Computed values

crystal  space group  system  functional  remark  result
α-quartz SiO2  P3221  As on Si's site next to Ge on Si's site, charge 0, spin 1/2, about C1 symmetry, nucleus: As with 4 O at 1.73 to 1.86 Å, part of the defect and with the most spin  HSE06  this charge is never the stable one; the isotropic part lacks core polarization; in a test radical the isotropic part was over 25% off the all-electron value  Fermi contact hyperfine constant of ⁷⁵As 3901 MHz; b(⁷⁵As) (anisotropic hf term, A∥ = a + 2b) 80.2 MHz
BF3/anatase-TiO2(101), clean surface  -  associative (non-dissociative) adsorption at 0.86 nm⁻²  r2SCAN+rVV10  -  q_ads (Bader, net) 0.02 e; shift in the local vacuum level above the surface upon adsorption 0.87 eV
elementary step BF(ads) + H(ads) → HF(ads) + B(ads) on Mo(111)  -  -  rev-vdW-DF2  this method missed its lab check; only an estimate, as no saddle converged  energy barrier measured from the isolated adsorbed reactants 1.57 eV
the aqueous cleavage of the Si-O bond of SiF3-OGe(OH)3 (a cluster model of SiGe's oxide) by OH⁻  -  3 further explicit waters, etchant at 1 mol/L, associative path  r2SCAN-D4/SMD//B3LYP-D4  this method missed its lab check  ΔG of the reactant complex vs. separated reactants (25 °C) -28.7 kJ mol⁻¹; relative Gibbs energy of TS1 (Si-O bond forming and H transfer, 25 °C, separated reactants taken as zero) -13.6 kJ mol⁻¹; free energy of intermediate 1 (adduct) at 25 °C with respect to the separated reactants -86.5 kJ mol⁻¹; Gibbs energy of the Si–O bond-forming transition state (TS2) at 25 °C measured from the reactants at infinite separation -49.3 kJ mol⁻¹; second-intermediate free energy referenced to the free reactants (adduct, 25 °C) -50.3 kJ mol⁻¹; Gibbs free energy of TS3 (3 H transfers) relative to the separated reactants at 25 °C -35.1 kJ mol⁻¹
Si(111) covered with hydrogen except at the reacting site  -  band of the Si-Ge stretch of GeH3 bonded to Si (mixed with the motion of the slab's own bonds; one mode per cell) at the reacting site after the step GeH4(g) → GeH3* + H* (at two neighbouring top atoms (bare Si and bare Si)), lateral cell size 1.2 nm²  r2SCAN+rVV10  not checked against measurements; this method's intensities are noisy on Si and Ge, and weak ones by twofold or more; the product may have lower forms; less sure, as it couples to atoms that were held  surface-normal component of the infrared intensity per cell 0.1 km/mol
α-Al2O3  R-3c, No. 167  O vacancy, neutral charge state, isotropic average  HSE06 (partly with r2SCAN force constants) + T-matrix and Boltzmann transport  the same calculation in r2SCAN missed its lab check; a lower structure may have been missed; this charge state may not be the stable one  number density of defects degrading the 300 K lattice thermal conductivity by 10% 1e+20 per cm³
post-reactive complex for RhCl(PF3)2 + Zn(C2H5)2 → Rh(C2H5)(PF3)2 + Zn(C2H5)Cl (ligand exchange, gas phase)  -  spin multiplicity 1  r2SCAN-D4//ωB97X-D3(BJ)  not checked against measurements  ΔH(298 K) relative to separated reactants -173.5 kJ mol⁻¹
a-HfO2/a-SiO2 capacitor with TiN(001) top and bottom electrodes and an extra 1.7 O atoms per nm²  -  Ti atom (bonded to 6 N at 1.89 to 2.28 Å; bonded to the added N; in the electrode's outer plane against the amorphous HfO2) at N on O's site (2.0 Å into the amorphous HfO2 from the electrode's outer plane) in a stack  LAK ΔSCF on r2SCAN geometries  atoms' shifts narrowly missed their lab check; one small model of the interface  Ti 2p core-level shift (CLS) referenced to the same atom in the defect-free cell 0.27 eV
zinc-blende GaAs  F-43m  Bi on As's site, neutral  r2SCAN + T-matrix  not checked against measurements  ν_res for phonon scattering 1.6 THz
ferroelectric o-phase (Pca21) Hf0.5Zr0.5O2 (001) layer between two grounded W (110) contacts  -  8-cation-layer ordered-alloy film, bcc-W electrodes strained to the film lattice, monodomain, sharp interfaces, P relative to cubic fluorite, topmost cation layer fully substituted with Al, 1/2 O vacancies at the top interface per cation in that layer, P pointing toward the top electrode  TASK on r2SCAN+rVV10 geometries  not checked against measurements  change in conduction band offset at the top electrode relative to the stoichiometric interface -0.53 eV
Li2PtGa  F-43m, No. 216  -  PBEsol  not checked against measurements  combined area of the spin-up and spin-down Fermi surfaces 35.9 Å⁻²; mean Fermi velocity v_F 9.62 ×10⁵ m/s; N(E_F) 0.343 states/(eV atom)
gas-phase reaction Lu(OiPr)3 → LuH(OiPr)2 + Me2CO  -  -  ωB97M-V//PBE0-D3(BJ)  not checked against measurements; the saddle lies below the separated products  H_TS − H_reactants at 298 K, single step 99.4 kJ mol⁻¹; activation Gibbs energy ΔG‡ at 298 K and 1 bar for a single step 105 kJ mol⁻¹; activation Gibbs energy ΔG‡ at 500 K and 1 bar for a single step 108 kJ mol⁻¹; activation Gibbs energy ΔG‡ at 700 K and 1 bar for a single step 111 kJ mol⁻¹
amorphous In-Ga mixed oxide with a molar In-to-Ga ratio of 3:1  -  O atom (bonded to 4 In; 2.87 Å from the defect) at an O vacancy holding one H (charge +1; as H on metal; the missing O was bonded to 4 In; nearest metals In at 2.1 Å, In at 2.2 Å, In at 2.3 Å, In at 3.0 Å and Ga at 3.3 Å)  LAK on r2SCAN geometries  such values missed their lab check; a learned potential made the glass  ¹⁷O quadrupole coupling C_Q (eQV_zz/h) 2.49 MHz
gaseous TiF4(thf)⁻  -  doublet, anion of: tetrafluoro(tetrahydrofuran)titanium  ωB97X-D3(BJ)  -  Hirshfeld charge of the titanium atom 0.41 e; least positive Hirshfeld partial charge among the fluorine atoms -0.38 e; Hirshfeld charge of the most positive fluorine atom -0.34 e; Hirshfeld charge on the tetrahydrofuran ligand 0.00 e; integrated spin density on the Ti atom (Hirshfeld partitioning) 0.90; lowest Hirshfeld spin population among the fluorine atoms 0.01
monoclinic (P21/c) ZrO2  -  clamped to the polar phase's (101) plane at -3% biaxial strain, in its own lowest orientation  HSE06 on r2SCAN+rVV10 geometries  not checked against measurements; the monoclinic phase is strongly distorted  calculated E_g 5.8 eV
gaseous CoH2F  -  name: fluorodihydridocobalt  B2GP-PLYP-D3(BJ)//ωB97X-D3(BJ)  not checked against measurements; a ground state's spin is unsure; a species has a lower, rearranged form; a structure keeps a stray imaginary mode  adiabatic electron affinity 2.92 eV
gas-phase dissociative ionization e⁻ + InMe3(NMe3) → InMe2(NMe3) + CH3⁺ + 2 e⁻  -  -  B2GP-PLYP-D3(BJ)//ωB97X-D3(BJ)  not checked against measurements  thermodynamic threshold energy at 0 K 12.57 eV
substitutional F at the O site in a-InGaZnO with In:Ga:Zn = 1:1:2  -  charge -1, as a fluoride ion, with two electrons trapped near it, with F bonded to In at 2.06 Å, Zn at 2.17 Å, Zn at 2.21 Å  r2SCAN  a learned potential made the glass; in a larger cell the conduction band may take its electrons; the ion has left its site, so it's more like an interstitial near a neutral vacancy  maximum harmonic wavenumber ν̃_max of the defect atoms, host held fixed 438 cm⁻¹; net atomic charge of that F from Bader analysis -0.78 e
amorphous In-Zn mixed oxide with a molar In-to-Zn ratio of 1:3  -  O atom (bonded to 4 Zn; 3.09 Å from the defect) at an O vacancy holding one H (charge -1; as H on metal; the missing O was bonded to 4 Zn; nearest metals Zn at 1.3 Å, Zn at 1.7 Å, Zn at 1.7 Å, Zn at 2.8 Å and In at 3.3 Å)  r2SCAN  not checked against measurements; a learned potential made the glass; it may ionize in a larger cell; metals trap two of the electrons, and in HSE06 such forms are almost never as stable as charge +1; includes a lasting rearrangement of the glass; without the cell's charged background, about 0.2 eV higher per unit of positive charge; with the core hole its sign may differ  O 1s XPS binding energy shift (initial-state approximation) referenced to the mean of all O sites in the defect-free film 0.06 eV; change in the atom's initial-state O 1s binding energy on introducing the defect -0.01 eV
H-terminated 4H-SiC(000-1)  -  reaction SiCl2(g) + H* → SiHCl2* (insertion in a surface bond) at a surface C atom, 0.98 nm² slab cell  RPBE//r2SCAN+rVV10  not checked against measurements  adsorption energy before reaction, E(adsorbed) − E(separated) 0.17 eV; reaction energy from separated reactants to product -0.90 eV
the aqueous oxidation of the Si-Si bond of SiH2(OH)-Si(SiH3)(GeH3)2 (a cluster model of SiGe) by peracetic acid  -  3 further explicit waters, etchant at 1 mol/L, multistep oxidation  LC-ωPBE-D3(BJ)/SMD//B3LYP-D4  this method missed its lab check  ΔG of the reactant complex vs. separated reactants (25 °C) 23.0 kJ mol⁻¹; relative Gibbs energy of TS1 (Si-O bond forming and H transfer, 25 °C, separated reactants taken as zero) 81.4 kJ mol⁻¹; ΔG of the adduct intermediate with respect to the separate reactants at 25 °C 77.8 kJ mol⁻¹; Gibbs free energy change from the free reactants to the second transition state (Si–O bond forms as the Si–Si and O–O bonds break) at 25 °C 96.8 kJ mol⁻¹; free energy of the product complex with respect to the isolated reactants at 25 °C -484.4 kJ mol⁻¹
a-InGaZnO4 (low density, 5.24 g/cc)  -  O atom (neighbours Ga at 1.82 Å (which has 3 O), Zn at 1.86 Å (3 O), In at 2.24 Å (5 O); 2.65 Å from the defect) at an O vacancy holding one H (charge +1; as H on metal; the missing O was bonded to 2 Ga and 2 Zn; nearest metals Ga at 1.8 Å, Ga at 1.9 Å, Zn at 2.6 Å, Zn at 3.3 Å and Zn at 3.6 Å)  LAK ΔSCF on r2SCAN geometries  not checked against measurements; a learned potential made the glass; without the cell's charged background, about 0.2 eV higher per unit of positive charge  E_B(O 1s) − ⟨E_B(O 1s, defect-free film)⟩ 0.40 eV
a Ge dangling bond (backed by three Ge) near the interface of GeO2 on Ge(001)  -  1.5 Å into the Ge from interface 2, total charge +1, reaction: Ge-H + H on an anion → bare Ge + H2  HISS  one path at one site in one model; the end is hardly a minimum; not checked against measurements  activation energy of the reverse reaction 0.04 eV
dissociation of adsorbed H2 to 2 adsorbed H atoms on the Si termination of tetragonal MoSi2(112)  -  -  RPBE//rev-vdW-DF2  not checked against measurements  reaction energy for separately adsorbed reactants and products -0.97 eV